| Compound | Space group | System | Theory | Average DOS within approximately ±0.4 eV of the Fermi level [states/eV per atom] |
|---|---|---|---|---|
| TaZr2SnSe3S5 | P3m1 | on the lattice of TaMo2SnSe3S5 | PBE | 0.497 |